| Formula | Symmetry | Case | experiment | Functional | Remark | Result |
|---|---|---|---|---|---|---|
| ordered Si<sub>0.5</sub>Ge<sub>0.25</sub>Sn<sub>0.25</sub> | P-4m2, no. 115 | Al incorporated on the Si sublattice (Al<sub>Si</sub>), on 1 of 16 sublattice sites | - | DFT-PBE | doubtful | substitution energy E<sub>sub</sub> 0.1 eV |
| monoclinic InGaO<sub>3</sub> | - | (001) surface plane, thickness t = 11.8 Å | - | PET-OMat-S (machine-learned potential) | - | surface energy γ 1.3 J/m^2 |
| Sr<sub>2</sub>HfTiO<sub>6</sub> | I4/m, no. 87 | (100) surface plane, thickness t = 5.7 Å | - | DFT-PBE | - | ionization potential 5.3 eV |
| GeCr<sub>2</sub>SiSe<sub>6</sub> | - | two-dimensional crystal | - | DFT (LDA) | doubtful | ionization potential 5.8 eV |
| Heusler VMn<sub>2</sub>Al | Fm-3m, no. 225 | (110) surface plane, thickness t = 6.1 Å | - | SevenNet-0 (machine-learned potential) | - | surface energy γ 2.3 J/m^2 |
| Ru3IrNi2Al6 | P4mm | Cu substituting for Ni (site 2 of 2), 1 in 4 | - | SevenNet-l3i5 (machine-learned potential) | - | substitution energy E<sub>sub</sub> 0.8 eV |
| Sn<sub>3</sub>SSe<sub>5</sub> | Cm, no. 8 | two-dimensional crystal, 2 monolayers | - | PBE+D3(BJ) | doubtful | ionization potential 5.9 eV |
| Co<sub>3</sub>Ir | Pm-3m, no. 221 | - | - | PET-OMat-S (machine-learned potential) | - | average volume per atom 12 A^3/atom |
| wurtzite InSb | P63mc | (11-20) surface, 9.4 Å film | InSb (F-43m): ionisation energy 4.8 eV (photoemission threshold) | DFT-PBE | - | ionization potential 4.8 eV |
| K2ClBr | R-3m | (10-10) surface, 6.4 Å film | - | HSE06@PBE | - | electron affinity 1.4 eV |
| InGaSeTe | P3m1, no. 156 | two-dimensional crystal, 2 monolayers | - | HSE06@PBE | - | electron affinity 3.7 eV |
| Bi2FeAlO6 | R3 | - | - | DFT-PBE | - | unit-cell edge length a 5.549 Å; lattice constant c 13.87 Å; mass density 8.036 g/cm³; mean nearest-neighbour distance 2.009 Å; average nearest-neighbor distance around Bi (CN = 6) 2.407 Å |
| MnFe | Pm-3m, no. 221 | (110) surface plane, thickness t = 5.9 Å | - | DFT-r2SCAN | doubtful: it includes the strain energy of another functional's geometry | surface energy γ 2.6 J/m^2 |
| YSc<sub>4</sub>N<sub>5</sub> | R-3m, no. 166 | C incorporated on the N sublattice (C<sub>N</sub>) (site 3 of 3), 6.67% C doping | - | vdW-DF | doubtful | total magnetic moment per cell 0.000 μ_B; highest spin moment of any atom 0.000 μ_B |
| Pt<sub>3</sub>S<sub>3</sub>TeSe<sub>2</sub> | - | two-dimensional crystal | - | HSE06@PBE | doubtful | ionization potential 5.7 eV |
| ordered Zr<sub>0.5</sub>Ti<sub>0.5</sub>Si<sub>2</sub> | Pmmn, no. 59 | (010) surface plane, thickness t = 3.6 Å | - | DFT-r2SCAN | doubtful | DOS near E<sub>F</sub> (about ±0.2 eV) 0.376 states/eV per atom |